Sn in place of one Ir atom 0.6 Å below the Si-terminated IrSi(011) surface, axes b < a < c, Sn relaxes off the site | RPBE on rescaled rev-vdW-DF2 geometries (remark: the same calculation in rev-vdW-DF2 missed its lab check on pure metals; metastable, as the impurity lies lower away from the site) | substitution energy (Sn taken from solid α-Sn, Ir returned to solid Ir): 0.43 eV
amorphous oxide of In and Zn in the atomic ratio 1:2, O atom (bonded to 2 In and 2 Zn; 3.19 Å from the defect) at an O vacancy (charge +2; the missing O was bonded to 2 In and 2 Zn; nearest metals In at 2.2 Å, Zn at 2.3 Å, Zn at 2.4 Å, In at 2.6 Å and Zn at 3.4 Å) | r2SCAN (remark: such values missed their lab check; a learned potential made the glass; includes a lasting rearrangement of the glass) | quadrupole coupling C_Q of ¹⁷O: 1.92 MHz | field-gradient asymmetry η: 0.62
neutral Nb atom interacting with a neutral Bi atom in vacuum, lowest state found, impact parameter b = 0, vs. Ecm | scalar-relativistic MP2 (remark: not checked against measurements; lacks spin-orbit coupling, which matters here) | distance of closest approach (at 1 eV): 2.058 Å | distance of closest approach (at 3 eV): 1.977 Å | distance of closest approach (at 10 eV): 1.806 Å | distance of closest approach (at 100 eV): 1.271 Å
180° DW on (10-10) in wurtzite-type Al0.667Yb0.333N, IDB*-type inversion domain wall (zigzag), one random occupation of a 216-site cell | PBEsol on r2SCAN+rVV10 geometries (remark: not checked against measurements) | wall energy: 145 mJ/m² | mean barrier for the wall to move one step, held flat: 335 mJ/m²
Al/Sc-terminated Al3Sc(111) with adsorbed HCHO | rev-vdW-DF2 | zero-point energy change on adsorption: 0.07 eV | net Bader charge on the adsorbate: -1.52 e | work function change on adsorption (one adsorbate per 1.16 nm²): -0.17 eV | highest harmonic wavenumber of the adsorbate: 2960 cm-1
W(CH3)3(CH)(ads) → W(CH3)3(ads) + CH(ads) on W(110) | rev-vdW-DF2 | W-C distance in the transition state (breaking bond): 2.80 Å | magnitude of the transition state's imaginary frequency (rigid slab): 40 cm-1 | net Bader charge on the adsorbate in the transition state: -1.55 e | zero-point correction to the forward barrier: 0.02 eV
S-covered Mo(110) at a coverage of 14.3 S atoms/nm², starting from the clean surface, removal of one surface atom as MoS(g), A = 0.84 nm² per surface cell | r2SCAN+rVV10 (remark: not checked against measurements; a rebuilt layer, which a real surface needn't reach; an upper bound) | removal energy (at the easiest site found, with any ligands taken from the surface): 6.01 eV
layered hexagonal (held flat) AlN with Lu on 8.33% of the cation sites, stress-free, one quasi-random Al44Lu4N48 cell | r2SCAN (remark: not checked against measurements) | energy relative to the wurtzite phase: 211.7 meV per formula unit
hydroxylated α-cristobalite SiO2(101) with 4.9 OH/nm² as single silanols, ordered monolayer of the silanetriol C11H26O3Si (O-H* + R-Si(OH)3 → O-Si(OH)2R* + H2O, R = undecyl), 2.45 molecules/nm², 1 per cell | rev-vdW-DF2 (remark: this kind of calculation missed its lab check; such tilts were far too large; the silanes aren't cross-linked) | tilt of the tails from the surface normal: 62 degrees
gas-phase reaction Hf(CH3O)(MeCp)2(CH3) + cyclo[NHSiH2NHSiH2] → Hf(NHSiH2NHSiH2OCH3)(MeCp)2(CH3), second reactant: a molecular model of a silazane ring of two Si; surface modeled: silicon nitride | ωB97X-D3(BJ) | Hf-O distance (reacting bond in the first reactant): 1.95 Å | Hf-O Mayer bond order (reacting bond in the first reactant): 1.03 | Hirshfeld charge on the Hf in the first reactant: 0.56 e
clean amorphous InGaZnO4 surface, etch step *ZnBr + HBr(g) → *ZnBr-Br + H (on 1 O) (HBr splitting its H-Br bond; once the site has reacted with 1 HBr), at a site with one Zn that starts bonded to O at 1.95, O at 2.03, O at 2.04 and Br at 2.41 Å, 1.16 nm² cell | HSE06-D3(BJ)//r2SCAN+rVV10 (remark: not checked against measurements; one patch of a glass that a learned potential made) | adsorption energy before reaction (negative if bound): -0.34 eV | reaction energy (from the separated reactants to the product): -0.98 eV
N loss from CH2N* to give CH2* and N* on N-terminated ε-TaN(10-11) | harmonic transition-state theory on rev-vdW-DF2 (remark: this method missed its lab check on barriers) | log10 of the forward rate constant in s⁻¹ (200 °C): -3.3 | log10 of the forward rate constant in s⁻¹ (300 °C): -0.4 | log10 of the forward rate constant in s⁻¹ (400 °C): 1.7 | log10 of the backward rate constant in s⁻¹ (300 °C, per site at unit coverages): -5.0
Si(100)-(2×1):H,OH with one of each on every dimer and all OH along the same edge of the row, C atom (in C6H10; bonded to 2 H and 2 C; one of 2 alike) of reacted 3-hexyne (inserted into a surface Si-Si bond), coverage = 0.85/nm2 | r2SCAN+rVV10 (remark: other products may be lower) | shortest bond length C-H: 1.09 Å | longest bond length C-H: 1.10 Å | shortest bond length C-C: 1.52 Å | longest bond length C-C: 1.53 Å | height above the adsorbate-free surface's top heavy atom: 1.4 Å
the aqueous cleavage of the In-As bond of InCl2(H2O)-AsH2 (a cluster model of InAs) by HCl, 3 further explicit waters, etchant at 1 mol/L, its parts already together, a path on which the metal first binds the new group | ωB97M-V/SMD//B3LYP-D4 (remark: this method missed its lab check; the vibrations don't confirm a saddle; includes the metal's uptake of water; the metal may hold too few waters) | electronic energy of the third transition state relative to the separated reactants (In-As breaks): -54.5 kJ/mol
the reaction Ru(Me-amd)(CO)2* → Ru(CO)2* + Me-amd* on Ru(10-15), Me-amd: N,N'-dimethylacetamidinate | rev-vdW-DF2 (remark: this method missed its lab check) | activation barrier from the adsorbed reactant: 0.22 eV
biaxially strained H-covered Si(001)-(2×1), ε = +1.5%, neutral C atom on Si's site, lateral cell area of 2.44 nm² | r2SCAN+rVV10 (remark: this method missed its lab check) | segregation energy from the ninth atomic layer to the sixth atomic layer (negative if favourable): -0.03 eV
O vacancy with added 2 H near the interface of orthorhombic Hf0.5Zr0.5O2(100) on amorphous SiO2, offset 0.7 Å from interface no. 1 toward the interior of the orthorhombic Hf0.5Zr0.5O2 | HISS (remark: one site in one model; the passivant doesn't stay bonded at the defect; its depth differs with its charge; not checked against measurements) | passivation reaction energy (negative if exothermic) exchanging atoms with H2 molecules (Fermi level at mid-gap of orthorhombic Hf0.5Zr0.5O2): -0.79 eV
aqueous Ge-O scission with HF2⁻ as the etching species (Ge(OH)3-OGe(OH)3 cluster for GeO2), 3 extra explicit H2O, [etchant] = 1 M, associative pathway | PBE0-D3(BJ)/SMD//B3LYP-D4 (remark: this method missed its lab check; the change with temperature is unreliable) | log10 of the Eyring rate per bond in s⁻¹ (80 °C, 1 mol/L of etchant): 8.3
amorphous oxide with a metal composition of In:Ga:Zn = 2:3:1, In atom (with a share of the trapped electrons; neighbours O at 2.19, 2.21, 2.22 and 2.33 Å; nearest metal In at 3.25 Å; 2.2 Å from the defect) at an O vacancy (charge 0; the missing O was bonded to 2 In and 1 Ga; nearest metals In at 2.2 Å, In at 2.3 Å, Ga at 2.9 Å, In at 3.0 Å and Zn at 3.4 Å) | r2SCAN ΔSCF (remark: not checked against measurements; a learned potential made the glass; it may ionize in a larger cell) | core-level In 3d binding-energy shift (relative to its element's mean in the defect-free film): -1.17 eV
an adlayer of CHC on Al-terminated Al3Ti(110), 1.4 nm² cell | rev-vdW-DF2 (remark: the surface itself rearranges; at best metastable in rev-vdW-DF2; may be far too high, as forms that rebuild the surface were set aside) | work function (12.9 per nm²): 3.13 eV
wurtzite-structure AlN with 16.7% of its cation sites occupied by Sc, (0001) film, in-plane biaxial strain -2%, a single quasi-random Al40Sc8N48 configuration | r2SCAN+rVV10 | density: 3.419 g/cm³ | effective polar phonon frequency (perpendicular to c): 668 cm-1 | effective polar phonon frequency (along c): 590 cm-1
neutral H atom interacting with a neutral Ag atom in vacuum, lowest state found, E_int/Vnn, with Vnn the nuclear repulsion energy | scalar-relativistic r2SCAN (remark: not checked against measurements) | screening function (1.2 Å apart): -0.000842 | screening function (1.3 Å apart): -0.00292
amorphous HfO2 with 6.7×10¹⁴ OH/cm², full inhibitor layer of butanoic acid (bound by nPrCOOH + OH* → C4H7O2* + H2O), in-plane cell area 1.19 nm², areal density of 5.0 molecules/nm² | r2SCAN+rVV10 (remark: one patch of a glass that a learned potential made) | highest occupied level of the slab (relative to vacuum): -5.21 eV | lowest unoccupied level of the slab (relative to vacuum): -1.22 eV
tetragonal (P42/nmc) ZrO2 with Ga on 3.12% of the cation sites and Ta on 3.12% of the cation sites, stress-free, one quasi-random Zr30GaTaO64 cell | HSE06 on r2SCAN+rVV10 geometries (remark: not checked against measurements) | highest filled level relative to the polar Pca21 phase's (aligned at the anions): -0.15 eV | lowest empty level relative to the polar Pca21 phase's (aligned at the anions): 0.13 eV